Compound; Space group; System; Theory; Remark; Result
orthorhombic AlYSi(110) surface; Cmcm, no. 63; t_film = 11.1 Å; PBEsol; -; density of states within about 0.2 eV of the Fermi level 0.457 states/eV per atom
MgReN2; P63/mmc; (11-20) surface, 7.2 Å film; r2SCAN; -; density of states within about 0.2 eV of the Fermi level 0.509 states/eV per atom
TiMoN; I41md; (110) surface, 4.4 Å film; PBEsol; -; density of states within about 0.2 eV of the Fermi level 1.019 states/eV per atom
hexagonal Al5Mo(10-10) surface; P6322, no. 182; t_film = 4.2 Å; PBEsol; -; density of states within about 0.2 eV of the Fermi level 0.670 states/eV per atom
simple cubic Ge(001) surface; -; t_film = 13.5 Å; LDA; -; density of states within about 0.2 eV of the Fermi level 0.574 states/eV per atom
orthorhombic ordered Sn0.25Si0.75; Pmma, no. 51; -; revPBE; -; density of states within about 0.2 eV of the Fermi level 0.138 states/eV per atom
Al3Pt2; -; slab cut parallel to the (10-10) plane, roughly 11 Å in thickness, outermost Al sites occupied by Ti; PBEsol; -; density of states within about 0.2 eV of the Fermi level 0.561 states/eV per atom
orthorhombic NiTiSi2(001) surface; Pmmn, no. 59; t_film = 14.5 Å; PW91; -; density of states within about 0.2 eV of the Fermi level 0.600 states/eV per atom
rhombohedral NiCoSi4; R-3m, no. 166; -; AM05; -; density of states within about 0.2 eV of the Fermi level 0.177 states/eV per atom
rock-salt NbC(001) surface; -; t_film = 8.9 Å; LDA; -; density of states within about 0.2 eV of the Fermi level 0.393 states/eV per atom
orthorhombic WTaO4; Cmmm, no. 65; -; PBE; -; density of states within about 0.2 eV of the Fermi level 0.440 states/eV per atom
Al2Cu2Pt; -; slab cut parallel to the (001) plane, ~13 Å thick ({110} of the parent tetragonal lattice), outermost Cu replaced by Ni; r2SCAN; -; density of states within about 0.2 eV of the Fermi level 0.299 states/eV per atom
SnSi2CGe2; Imm2; (010) surface, 7.7 Å film; LDA; -; density of states within about 0.2 eV of the Fermi level 0.401 states/eV per atom
hexagonal NbOSe; P63mc, no. 186; 2D sheet, 2-layer slab; LDA; -; density of states within about 0.2 eV of the Fermi level 1.188 states/eV per atom
FeB-type HfSi(001) surface; -; t_film = 13.1 Å; revPBE; -; density of states within about 0.2 eV of the Fermi level 0.597 states/eV per atom
half-Heusler FeTiSb(110) surface; -; t_film = 4.2 Å; BLYP; -; "density of states within about 0.2 eV of the Fermi level 0.784 states/eV per atom; spin polarisation near the Fermi level -66.35 %; largest spin moment on one atom 1.012 μB"
delta-TiH2(111) surface; Fm-3m, no. 225; t_film = 5.1 Å; optB88-vdW; -; density of states within about 0.2 eV of the Fermi level 0.674 states/eV per atom
VCrAs2; Pmc21; -; r2SCAN; -; density of states within about 0.2 eV of the Fermi level 0.753 states/eV per atom
tetragonal Sn2Au(001) surface; I4/mmm, no. 139; t_film = 12.9 Å; LDA; -; density of states within about 0.2 eV of the Fermi level 0.377 states/eV per atom
orthorhombic WRhO2S2(010) surface; Cmmm, no. 65; t_film = 4.0 Å; PBE; -; density of states within about 0.2 eV of the Fermi level 1.462 states/eV per atom
tetragonal Mo5Ti(101) surface; P4/mmm, no. 123; t_film = 12.0 Å; LDA; doubtful; density of states within about 0.2 eV of the Fermi level 0.825 states/eV per atom
hexagonal PdMnGe(10-10) surface; P-62m, no. 189; t_film = 16.0 Å; r2SCAN; -; "density of states within about 0.2 eV of the Fermi level 0.342 states/eV per atom; spin polarisation near the Fermi level -17.45 %; largest spin moment on one atom 3.843 μB"
MgHf2N3I; P4/mmm; (110) surface, 11.2 Å film; PBEsol; -; density of states within about 0.2 eV of the Fermi level 0.297 states/eV per atom
VW2Si6; C2/m; -; r2SCAN+SOC; -; density of states within about 0.2 eV of the Fermi level 0.298 states/eV per atom
tetragonal Cu2LiP2; I4/mmm, no. 139; -; PBE; -; density of states within about 0.2 eV of the Fermi level 0.201 states/eV per atom
rhombohedral CoPtOSe(11-20) surface; R3m, no. 160; t_film = 7.9 Å; revPBE; -; density of states within about 0.2 eV of the Fermi level 0.687 states/eV per atom
tetragonal Ga2In2K; I4/mmm, no. 139; -; PBEsol; -; density of states within about 0.2 eV of the Fermi level 0.268 states/eV per atom
monoclinic WNbN2Cl2; Cm, no. 8; 2D sheet, thickness 1 layer; LDA; -; density of states within about 0.2 eV of the Fermi level 0.287 states/eV per atom
rhombohedral ZrTiPTe2; R3m, no. 160; -; LDA; -; "density of states within about 0.2 eV of the Fermi level 0.434 states/eV per atom; shear modulus (Hill average) 33.84 GPa; Young's modulus (Hill average) 83.87 GPa; elastic constant C11 147.6 GPa; elastic constant C12 39.00 GPa; elastic constant C13 25.77 GPa"
orthorhombic Pd2ZnMn(110) surface; Pmmm, no. 47; t_film = 9.0 Å; PBE; -; "density of states within about 0.2 eV of the Fermi level 0.398 states/eV per atom; spin polarisation near the Fermi level -16.03 %; largest spin moment on one atom 3.940 μB"
monoclinic NiCoSi2(001) surface; P21, no. 4; t_film = 8.9 Å; PBE; -; density of states within about 0.2 eV of the Fermi level 0.508 states/eV per atom
TiSi; -; (100) film, about 10 Å thick, with V for the outermost Si; LDA; -; density of states within about 0.2 eV of the Fermi level 0.932 states/eV per atom